Simulation summary

compound & space group & system & measured & theory & remark & result \\
\hline
tetragonal Sr$_{4}$CaTe$_{5}$ & I4/mmm & (110) surface plane, 6.6 Å thick film & - & r²SCAN & - & IP 4.90 eV \\
LaAuCu2 & - & (11-20) film, about 9 Å thick (on the ordered crystal's own axes) & - & GGA-PBEsol & - & DOS near E$_{F}$ (about ±0.2 eV) 0.608 states/eV per atom \\
rhombohedral Hf$_{2}$ZnC & R-3m & (11-20) surface plane, 9.7 Å thick film & - & LDA & - & DOS near E$_{F}$ (about ±0.2 eV) 0.677 states/eV per atom \\
monoclinic CdZn$_{5}$S$_{4}$Se$_{2}$ & Pm & neutral S on the Se site (S$_{Se}$) (site 1 of 2), relative to the pure elements, supercell of 24 atoms & - & GGA-PBEsol & - & formation energy E$_{f}$ -0.23 eV \\
orthorhombic VMoGe$_{4}$ & Cmme & - & - & PET-OMat-S (machine-learned potential) & - & Hill-averaged shear modulus G$_{H}$ 110.6 GPa; polycrystalline Young's modulus (Hill) 264.5 GPa; Poisson's ratio (Voigt–Reuss–Hill average) 0.196; v$_{L}$ (polycrystal) 6.049 km/s; transverse elastic wave velocity in the polycrystal 3.721 km/s; Debye temperature from elastic wave velocities 494.0 K \\
tetragonal CaMg$_{2}$CdTe$_{4}$ & I4/mmm & - & - & PET-MAD-S 1.6 (machine-learned potential) & - & stiffness matrix element C44 25.71 GPa; highest zone-center phonon frequency of the computed cell 210.4 cm^-1; Poisson's ratio (Voigt–Reuss–Hill average) 0.248; v$_{L}$ (polycrystal) 3.990 km/s; transverse elastic wave velocity in the polycrystal 2.310 km/s; Debye temperature from elastic wave velocities 249.6 K \\
TiRhPtZn & I-4m2 & (100) surface, 6.0 Å film & - & AM05 & - & work function 4.23 eV \\
Cd4S3Se & P-4m2 & Cl substituting for S (site 1 of 2), 1 in 12 & - & r²SCAN & - & cell length a 4.234 Å; lattice parameter c 11.92 Å; mean dopant–neighbour distance over the 4 closest atoms 2.779 Å; relative change in mean atomic volume 1.890 % \\
Co2ZnAl3 & P4/mmm & (101) surface, 8.2 Å film & - & GGA-PBEsol & - & net spin moment 0.10 μB/atom \\
tetragonal AuSn$_{5}$Sb$_{4}$ & I4/mmm & (100) surface plane, 8.5 Å thick film & - & optB88-vdW & doubtful: it includes the strain energy of another functional's geometry & surface energy per unit area 0.31 J m⁻² \\
Ga2Al4N5As & Cm & C substituting for N (site 2 of 5), 1 in 10 & - & r²SCAN & - & DOS near E$_{F}$ (about ±0.4 eV) 0.024 states/eV per atom \\
monoclinic AlV$_{3}$O$_{6}$ & Cm & - & - & GGA-PBEsol & - & net spin moment 0.54 μB/atom \\
orthorhombic Zr$_{2}$Co$_{3}$Si$_{4}$ & Cmce & (110) surface plane, 7.2 Å thick film & - & GGA-PBEsol & - & DOS near E$_{F}$ (about ±0.2 eV) 0.803 states/eV per atom \\
tetragonal Mg$_{3}$La$_{4}$Ge & P4/mmm & (110) surface plane, 8.3 Å thick film & - & r²SCAN+SOC & doubtful: it includes the strain energy of another functional's geometry & surface energy per unit area 0.82 J m⁻² \\
monoclinic Sc$_{3}$Cu$_{4}$Si$_{4}$ & C2/m & neutral missing Cu atom (V$_{Cu}$), 33-atom simulation cell & - & r²SCAN & - & DOS near E$_{F}$ (about ±0.4 eV) 0.288 states/eV per atom \\
monoclinic ZrGe$_{2}$O$_{6}$ & C2/c & substitutional Y on the Zr site (Y$_{Zr}$), substituted fraction x = 1/4 & - & DD-RSH-CAM & - & calculated largest E$_{g}$ near the Fermi energy 5.124 eV; calculated E$_{LUMO}$ − E$_{HOMO}$ 1.175 eV; net spin magnetization integrated over the cell 1 μ_B; max. atomic spin moment m$_{s}$ 0.440 μ_B \\
Au5Zn4Ge & P4/mmm & - & - & r²SCAN & - & cell length a 3.222 Å; lattice parameter c 15.57 Å \\
tetragonal CdIn$_{2}$SiAs$_{4}$ & I-42m & neutral In on the Si site (In$_{Si}$), 32-atom simulation cell & - & HSE & - & calculated largest E$_{g}$ near the Fermi energy 0.849 eV; calculated E$_{LUMO}$ − E$_{HOMO}$ 0.000 eV \\
triclinic Zn$_{2}$HgS$_{3}$ & P1 & - & - & r²SCAN+D3(BJ) & doubtful: the cell and its end members may not have kept one structure & formation energy referenced to the P3221 phases of HgS and ZnS 45.27 meV atom⁻¹ \\
hexagonal MnSn & P6/mmm & - & - & r²SCAN & - & cell length a 5.380 Å; lattice parameter c 4.540 Å; calculated density 7.601 g/cc; mean NN distance 2.710 Å; shortest nearest-neighbor distance 2.690 Å \\
tetragonal Nb$_{2}$Te & P4/nmm & neutral missing Nb atom (V$_{Nb}$) (13-fold site), 24-atom simulation cell & - & rVV10 & - & DOS near E$_{F}$ (about ±0.4 eV) 0.685 states/eV per atom \\
trigonal Sn$_{3}$Ge$_{3}$Se$_{5}$Te & P3m1 & neutral missing Sn atom (V$_{Sn}$) (site 1 of 3), relative to the pure elements, supercell of 36 atoms & - & AM05 & doubtful: it includes the strain energy of another functional's geometry & formation energy E$_{f}$ 0.73 eV \\
rhombohedral Bi$_{2}$Te$_{3}$ & R3m & - & Bi2Te3 (R-3m): smallest direct gap = 0.18 eV & GW (G0W0 from r²SCAN) & - & calculated minimum direct band gap 0.706 eV \\
LaFeIn5 & P4/mmm & - & - & MVS & not the ground state & DOS near E$_{F}$ (about ±0.4 eV) 0.661 states/eV per atom; near-E$_{F}$ spin polarization -34.92 %; max. atomic spin moment m$_{s}$ 2.744 μ_B \\
orthorhombic GaAl$_{2}$P$_{2}$Sb & Imm2 & substitutional Bi on the Sb site (Bi$_{Sb}$), substituted fraction x = 1/5 & - & HSE & doubtful: it includes the strain energy of another functional's geometry & substitution energy 0.67 eV \\
stannite Cu$_{2}$CdSiTe$_{4}$ & - & substitutional Re on the Cd site (Re$_{Cd}$), substituted fraction x = 1/4 & - & GGA-PBEsol & doubtful & substitution energy 3.89 eV \\
γ′-Ni$_{3}$Al & - & substitutional Pb on the Ni site (Pb$_{Ni}$), substituted fraction x = 1/24 & - & HSEsol & doubtful: the cell isn't fully relaxed & DOS near E$_{F}$ (about ±0.4 eV) 0.294 states/eV per atom; near-E$_{F}$ spin polarization -19.34 %; net spin magnetization integrated over the cell 6.086 μ_B; max. atomic spin moment m$_{s}$ 0.622 μ_B \\
CaGeO$_{3}$ perovskite & Pnma & (100) surface plane, 8.0 Å thick film & - & r²SCAN+rVV10 & - & electron affinity (EA) 4.11 eV \\
Ti2VSn2S10 & C2/m & sheet, 1 layer & - & r²SCAN & - & electron affinity (EA) 6.19 eV \\
ZrTaSi & - & slab model of the (001) surface, around 7 Å in thickness, indices relative to the ordered structure's axes & - & r²SCAN & - & work function 3.04 eV \\
Fe$_{3}$Ir & - & slab model of the (100) surface, t$_{film}$ ≈ 8 Å, surface ∥ parent {0001}_hex, Mn replacing the outermost Fe & - & PBEsol+DMFT & - & calculated band gap 0.00 eV \\
monoclinic ScHfZr$_{2}$N & P2/m & substitutional Bi on the Sc site (Bi$_{Sc}$), substituted fraction x = 1/6 & - & HSE & doubtful: the cells may differ in a second way, such as a distortion that only some of them made, so their differences needn't come from the stated change & substitution energy -0.48 eV \\